DFT results

According to r2SCAN+rVV10, a Ta atom (in C8H19N2Ta; bonded to 2 N, and to 2 O of the surface) of the adsorbed product of the step O-H* + O-Ta(NtBu)(NEt2)2* → (O)2Ta(NtBu)(NEt2)* + HNEt2 (earlier: Ta(NtBu)(NEt2)3 binds at O-H and loses NEt2 as HNEt2) on amorphous Ta2O5 surface at a coverage of 4.7 OH per nm² (coverage 0.79 per nm²) (remark: one small patch, and a learned potential made the glass; the surface is metastable, as it has a lower form; the product may have lower forms) has a shortest bond length Ta-N of 1.76 Å, a longest bond length Ta-N of 1.94 Å, a shortest bond length Ta-O (to the surface) of 1.93 Å, a longest bond length Ta-O (to the surface) of 2.03 Å and a height above the adsorbate-free surface's top heavy atom of -0.7 Å.
According to HISS, Si on C's site near the interface of SiO2 on 4H-SiC(1-100) (5.6 Å into the 4H-SiC from interface 1, at a site bonded to 4 Si, Fermi level at the VBM of 4H-SiC, against Si and graphite) (remark: one site in one model; not checked against measurements) has a formation energy (charge +2) of 4.06 eV, a formation energy (charge +1) of 4.09 eV and a formation energy (charge 0) of 4.71 eV.
At the r2SCAN on HSE06 geometries level, the Mg-vacancy pair (MgHf–VO) in polar orthorhombic hafnium oxide (Pca21) (charge +1, spin 1/2, on the O site with 3 Hf at a mean 2.10 Å, about C1 symmetry) (remark: this charge is never the stable one; the electron may be partly the host's own) shows a net spin on all the Hf atoms of -0.03 electrons, a net spin on all the Mg atoms of 0.00 electrons and a net spin on all the O atoms of 1.03 electrons.
At the r2SCAN+rVV10 level, a Ge dangling bond (backed by three Ge) near the interface of Al2O3 on Ge(001) (0.7 Å into the Ge from interface 1, the upper (001) face of Ge against Al2O3, total charge 0, reaction: Ge-H + H2O → Ge-OH + H2) (remark: one path at one site in one model; an end point may not be fully relaxed; more than one step, with one saddle converged; the path dips below its start; not checked against measurements) shows a forward barrier of 1.12 eV.
According to HSE06 hybrid DFT, a B-on-Sr substitution (BSr) in ferroelectric strontium bismuth tantalate (remark: this method missed its lab check) has a highest stable charge of 1 e and a lowest stable charge of 0.00 e.
According to HSE06 hybrid DFT, a normal Si-Si bond with added nitrogen near the Si(001)/SiO2 interface in model 2 (1.9 Å into the Si from interface 1) (remark: one site in one model; the defect moves or rebonds away from this site; not checked against measurements) has a passivation reaction energy (negative if exothermic) exchanging atoms with N2 molecules (Fermi level at mid-gap of Si) of -1.13 eV and a passivation reaction energy (negative if exothermic) from NH3, releasing 3/2 H2 (Fermi level at mid-gap of Si) of -0.02 eV.
According to r2SCAN on HSE06 geometries, Cl on O's site next to F on O's site in alpha-Al2O3 (R-3c) (charge +1, spin 1/2, about C1 symmetry, nucleus: F with 2 Al at 1.77 to 1.81 Å, part of the defect, 2.51 Å from the atom with the most spin) (remark: this charge is never the stable one; in a test radical the isotropic part was over 25% off the all-electron value) has an isotropic ¹⁹F hyperfine coupling a of 1518 MHz and an axial ¹⁹F hyperfine coupling b (A∥ = a + 2b) of 112 MHz.
According to HSE06//r2SCAN+rVV10, the reaction H2O(g) → O(surface) + H2(g) on diamond(111), with one H on each top C atom, after adsorbing 9.1 O per nm² (0.88 nm² cell) (remark: r2SCAN+rVV10 missed its lab check on metals) has a mean reaction energy (from zero up to this coverage) of 0.90 eV.